Simulation summary

Calculations on PdAl7 (space group Cmcm) with r2SCAN meta-GGA yield a states at the Fermi level of 0.33 per eV per atom. Calculations on TiRuAs (space group P-62m) with r2SCAN meta-GGA yield a states at the Fermi level of 0.95 per eV per atom. Calculations on La8O5N3 (space group R-3m) with r2SCAN meta-GGA yield a states at the Fermi level of 0.29 per eV per atom. With r2SCAN meta-GGA, we obtain for Pt2Cm5O12 (space group C2/m) a states at the Fermi level of 0.46 per eV per atom. Calculations on ScPt2 (space group Pnma) with r2SCAN meta-GGA yield a states at the Fermi level of 0.34 per eV per atom. With r2SCAN meta-GGA, we obtain for Mn2CoGe (space group Imm2) a states at the Fermi level of 0.56 per eV per atom. With r2SCAN meta-GGA, we obtain for Ni3CuAl4 (space group P4/mmm) a states at the Fermi level of 0.31 per eV per atom. With r2SCAN meta-GGA, we obtain for SrZnSbH (space group P4/nmm) a states at the Fermi level of 0.016 per eV per atom. Calculations on Tl3Ce3ScS8 (space group R-3m) with r2SCAN+rVV10 yield a states at the Fermi level of 0.99 per eV per atom. With r2SCAN meta-GGA, we obtain for CaHfTaIr2 (space group I-4m2) a states at the Fermi level of 0.56 per eV per atom. With r2SCAN meta-GGA, we obtain for La2Ni3Zn2 (space group C2/m) a states at the Fermi level of 0.59 per eV per atom. Calculations on ZrTi2Pd4As4 (space group Pm) with r2SCAN meta-GGA yield a states at the Fermi level of 0.15 per eV per atom. With r2SCAN meta-GGA, we obtain for Ta2Rh2Au (space group P4/mbm) a states at the Fermi level of 0.69 per eV per atom. With r2SCAN meta-GGA, we obtain for YNi4As2 (space group R-3m) a states at the Fermi level of 0.54 per eV per atom. With r2SCAN meta-GGA, we obtain for Ni2Zn (space group P-3m1) a states at the Fermi level of 0.45 per eV per atom. With r2SCAN meta-GGA, we obtain for CaMnB4 (space group Cmmm) a states at the Fermi level of 0.12 per eV per atom.